DFT results

r²SCAN gives NaCa<sub>3</sub>RuO<sub>6</sub> (space group R-3c) an electron density of states mass of 8.3 m_e, an effective density of conduction states at 300 K of 6e+20 per cm³, a distance to the next conduction band of its spin of 0.00 eV, a hole mass of 4.4 m_e, a hole density of states mass of 13 m_e and an effective density of valence states at 300 K of 1.2e+21 per cm³.
r²SCAN+rVV10 gives Cd<sub>2</sub>MnTe<sub>3</sub> (space group P3m1) an electron density of states mass of 0.16 m_e, an effective density of conduction states at 300 K of 1.6e+18 per cm³, a distance to the next conduction band of its spin of 0.48 eV, a hole mass of 0.67 m_e, a hole density of states mass of 1.1 m_e and an effective density of valence states at 300 K of 3e+19 per cm³.
r²SCAN+rVV10 gives C13H14N2O5S (space group P-1) an electron density of states mass of 12 m_e, an effective density of conduction states at 300 K of 9.8e+20 per cm³, a distance to the next conduction band of 0.01 eV, a hole mass of 8.6 m_e, a hole density of states mass of 7.6 m_e and an effective density of valence states at 300 K of 5.2e+20 per cm³.
r²SCAN+rVV10 gives C<sub>22</sub>H<sub>20</sub>N<sub>2</sub>O<sub>3</sub> (space group P1) an electron density of states mass of 21 m_e, an effective density of conduction states at 300 K of 2.5e+21 per cm³, a distance to the next conduction band of 1.56 eV, a hole mass of 43 m_e, a hole density of states mass of 18 m_e and an effective density of valence states at 300 K of 1.9e+21 per cm³.
r²SCAN+rVV10 predicts that Cs<sub>3</sub>PmDy<sub>2</sub>Te<sub>6</sub> (space group C2/m) has an electron density of states mass of 1.2 m_e, an effective density of conduction states at 300 K of 3.3e+19 per cm³, a distance to the next conduction band of 0.28 eV, a hole mass of 0.53 m_e, a hole density of states mass of 1.1 m_e and an effective density of valence states at 300 K of 2.8e+19 per cm³.
r²SCAN+rVV10 gives C10H10ClN3O2S (space group P-1) an electron density of states mass of 6.8 m_e, an effective density of conduction states at 300 K of 4.5e+20 per cm³, a distance to the next conduction band of 0.05 eV, a hole mass of 4.9 m_e, a hole density of states mass of 5.4 m_e and an effective density of valence states at 300 K of 3.1e+20 per cm³.
r²SCAN+U predicts that MnTcO<sub>4</sub>F (space group C2/m) has an electron density of states mass of 9.1 m_e, an effective density of conduction states at 300 K of 6.9e+20 per cm³, a distance to the next conduction band of its spin of 0.02 eV, a hole mass of 3.1 m_e, a hole density of states mass of 6.9 m_e and an effective density of valence states at 300 K of 4.6e+20 per cm³.
r²SCAN+rVV10 predicts that MgS (magnesium sulfide) (space group Pm-3n) has an electron density of states mass of 0.36 m_e, an effective density of conduction states at 300 K of 5.5e+18 per cm³, a distance to the next conduction band of 1.31 eV, a hole mass of 0.79 m_e, a hole density of states mass of 10 m_e and an effective density of valence states at 300 K of 8.5e+20 per cm³.
r²SCAN gives Y(SeO4)F (space group C2/m) an electron density of states mass of 1.0 m_e, an effective density of conduction states at 300 K of 2.7e+19 per cm³, a distance to the next conduction band of 0.63 eV, a hole mass of 9.1 m_e, a hole density of states mass of 19 m_e and an effective density of valence states at 300 K of 2e+21 per cm³.
r²SCAN+rVV10 gives CsTl5Br6 (space group C2/m) an electron density of states mass of 0.55 m_e, an effective density of conduction states at 300 K of 1e+19 per cm³, a distance to the next conduction band of 0.53 eV, a hole mass of 0.90 m_e, a hole density of states mass of 1.3 m_e and an effective density of valence states at 300 K of 3.9e+19 per cm³.
r²SCAN+U gives MnSe<sub>2</sub>O<sub>5</sub> (space group Pbcn) an electron density of states mass of 1.4 m_e, an effective density of conduction states at 300 K of 4.3e+19 per cm³, a distance to the next conduction band of its spin of 0.35 eV, a hole mass of 2.2 m_e, a hole density of states mass of 6.5 m_e and an effective density of valence states at 300 K of 4.2e+20 per cm³.
r²SCAN predicts that Zn<sub>3</sub>MnS<sub>4</sub> (space group Pmn2<sub>1</sub>) has an electron density of states mass of 0.36 m_e, an effective density of conduction states at 300 K of 5.5e+18 per cm³, a distance to the next conduction band of its spin of 0.19 eV, a hole mass of 2.4 m_e, a hole density of states mass of 2.7 m_e and an effective density of valence states at 300 K of 1.1e+20 per cm³.
r²SCAN gives Ca<sub>2</sub>Bi<sub>2</sub>O<sub>5</sub> (space group P-1) an electron density of states mass of 4.2 m_e, an effective density of conduction states at 300 K of 2.2e+20 per cm³, a distance to the next conduction band of 0.13 eV, a hole mass of 5.8 m_e, a hole density of states mass of 5.9 m_e and an effective density of valence states at 300 K of 3.6e+20 per cm³.
r²SCAN+rVV10 predicts that C<sub>4</sub>H<sub>7</sub>ONICl (space group P-1) has an electron density of states mass of 12 m_e, an effective density of conduction states at 300 K of 1.1e+21 per cm³, a distance to the next conduction band of 0.10 eV, a hole mass of 2.7 m_e, a hole density of states mass of 4.4 m_e and an effective density of valence states at 300 K of 2.3e+20 per cm³.
r²SCAN+U+rVV10 gives NiNpCl6 (space group P-31m) an electron density of states mass of 14 m_e, an effective density of conduction states at 300 K of 1.3e+21 per cm³, a distance to the next conduction band of its spin of 0.19 eV, a hole mass of 11 m_e, a hole density of states mass of 8.1 m_e and an effective density of valence states at 300 K of 5.8e+20 per cm³.
r²SCAN+U predicts that BaBe<sub>2</sub>MnF<sub>8</sub> (space group C2/m) has an electron density of states mass of 0.38 m_e, an effective density of conduction states at 300 K of 5.8e+18 per cm³, a distance to the next conduction band of its spin of 1.58 eV, a distance to the conduction bottom of the other spin of 0.19 eV, a hole mass of 38 m_e and a hole density of states mass of 18 m_e.
r²SCAN gives In<sub>2</sub>S<sub>3</sub> (indium sulfide) (space group Fddd) an electron density of states mass of 1.4 m_e, an effective density of conduction states at 300 K of 4.3e+19 per cm³, a distance to the next conduction band of 0.00 eV, a hole mass of 1.3 m_e, a hole density of states mass of 2.9 m_e and an effective density of valence states at 300 K of 1.2e+20 per cm³.
r²SCAN+rVV10 gives K<sub>2</sub>NaLuP<sub>2</sub> (space group Ibam) an electron density of states mass of 1.2 m_e, an effective density of conduction states at 300 K of 3.2e+19 per cm³, a distance to the next conduction band of 0.02 eV, a hole mass of 1.2 m_e, a hole density of states mass of 2.3 m_e and an effective density of valence states at 300 K of 9e+19 per cm³.
r²SCAN+rVV10 gives Na<sub>3</sub>Sr<sub>2</sub>EuBiAs<sub>2</sub> (space group Amm2) an electron density of states mass of 0.13 m_e, an effective density of conduction states at 300 K of 1.1e+18 per cm³, a distance to the next conduction band of its spin of 0.39 eV, a distance to the conduction bottom of the other spin of 0.20 eV, a hole mass of 8.0 m_e and a hole density of states mass of 5.2 m_e.
r²SCAN gives B<sub>8</sub>O (space group Pm) an electron density of states mass of 0.79 m_e, an effective density of conduction states at 300 K of 1.8e+19 per cm³, a distance to the next conduction band of 1.40 eV, a hole mass of 0.54 m_e, a hole density of states mass of 0.56 m_e and an effective density of valence states at 300 K of 1e+19 per cm³.
r²SCAN gives Cu<sub>3</sub>(PO<sub>4</sub>)<sub>2</sub> (copper(II) phosphate) (space group P2<sub>1</sub>/c) an electron density of states mass of 13 m_e, an effective density of conduction states at 300 K of 1.2e+21 per cm³, a distance to the next conduction band of its spin of 0.05 eV, a hole mass of 4.5 m_e, a hole density of states mass of 5.6 m_e and an effective density of valence states at 300 K of 3.3e+20 per cm³.
r²SCAN predicts that Na<sub>4</sub>Er<sub>3</sub>BiS<sub>8</sub> (space group R-3m) has an electron density of states mass of 1.1 m_e, an effective density of conduction states at 300 K of 3.1e+19 per cm³, a distance to the next conduction band of 0.00 eV, a hole mass of 1.3 m_e, a hole density of states mass of 5.9 m_e and an effective density of valence states at 300 K of 3.6e+20 per cm³.
r²SCAN+rVV10 gives Se2S (space group C2) an electron density of states mass of 0.65 m_e, an effective density of conduction states at 300 K of 1.3e+19 per cm³, a distance to the next conduction band of 0.07 eV, a hole mass of 0.54 m_e, a hole density of states mass of 2.4 m_e and an effective density of valence states at 300 K of 9.3e+19 per cm³.
r²SCAN+rVV10 gives Hg3HfSe2Cl6 (space group P-3m1) an electron density of states mass of 2.1 m_e, an effective density of conduction states at 300 K of 7.5e+19 per cm³, a distance to the next conduction band of 0.41 eV, a hole mass of 1.7 m_e, a hole density of states mass of 3.6 m_e and an effective density of valence states at 300 K of 1.7e+20 per cm³.
r²SCAN+rVV10 predicts that Rb<sub>2</sub>PbRhCl<sub>8</sub> (space group P-1) has an electron density of states mass of 6.0 m_e, an effective density of conduction states at 300 K of 3.7e+20 per cm³, a distance to the next conduction band of its spin of 1.27 eV, a hole mass of 2.8 m_e, a hole density of states mass of 3.8 m_e and an effective density of valence states at 300 K of 1.8e+20 per cm³.
r²SCAN+U predicts that LiFeGaF<sub>6</sub> (space group P4<sub>2</sub>nm) has an electron density of states mass of 0.59 m_e, an effective density of conduction states at 300 K of 1.1e+19 per cm³, a distance to the next conduction band of its spin of 0.32 eV, a hole density of states mass of 33 m_e, an effective density of valence states at 300 K of 4.7e+21 per cm³ and a distance to the next valence band of its spin of 0.00 eV.
r²SCAN+rVV10 predicts that GeSb4S7 (space group P21/m) has an electron density of states mass of 0.59 m_e, an effective density of conduction states at 300 K of 1.2e+19 per cm³, a distance to the next conduction band of 0.19 eV, a hole mass of 1.4 m_e, a hole density of states mass of 1.7 m_e and an effective density of valence states at 300 K of 5.7e+19 per cm³.
r²SCAN+rVV10 gives (C<sub>10</sub>H<sub>6</sub>)(C<sub>8</sub>H<sub>4</sub>N<sub>2</sub>) (space group P-1) an electron density of states mass of 8.3 m_e, an effective density of conduction states at 300 K of 6e+20 per cm³, a distance to the next conduction band of 0.61 eV, a hole mass of 5.2 m_e, a hole density of states mass of 7.8 m_e and an effective density of valence states at 300 K of 5.5e+20 per cm³.
r²SCAN+rVV10 predicts that KPbScCl<sub>6</sub> (space group P-31c) has an electron density of states mass of 37 m_e, an effective density of conduction states at 300 K of 5.6e+21 per cm³, a distance to the next conduction band of 0.00 eV, a hole mass of 11 m_e, a hole density of states mass of 16 m_e and an effective density of valence states at 300 K of 1.6e+21 per cm³.
r²SCAN gives anatase hafnium oxide (space group I4<sub>1</sub>/amd) an electron density of states mass of 0.76 m_e, an effective density of conduction states at 300 K of 1.7e+19 per cm³, a distance to the next conduction band of 0.96 eV, a hole mass of 1.7 m_e, a hole density of states mass of 3.9 m_e and an effective density of valence states at 300 K of 2e+20 per cm³.
r²SCAN+U+rVV10 gives Cs<sub>2</sub>CdVBr<sub>6</sub> (space group Fm-3m) an electron density of states mass of 0.30 m_e, an effective density of conduction states at 300 K of 4.2e+18 per cm³, a distance to the next conduction band of its spin of 0.22 eV, a hole mass of 4.4 m_e, a hole density of states mass of 4.8 m_e and an effective density of valence states at 300 K of 2.7e+20 per cm³.
r²SCAN predicts that elpasolite K<sub>2</sub>LiScF<sub>6</sub> has an electron density of states mass of 23 m_e, an effective density of conduction states at 300 K of 2.8e+21 per cm³, a distance to the next conduction band of 0.00 eV, a hole mass of 4.1 m_e, a hole density of states mass of 15 m_e and an effective density of valence states at 300 K of 1.5e+21 per cm³.